First-principles data

tetragonal LaCoGe (P4/nmm, #129), spins alternating (110) planes by HSE06 → DOS within ~0.4 eV of E_F 0.474 states/eV per atom, maximum atom-resolved spin moment 1.777 μ_B
tetragonal strontium hafnate, +1.5% uniaxial strain along [110] by r2SCAN → m_e* 0.61 m_e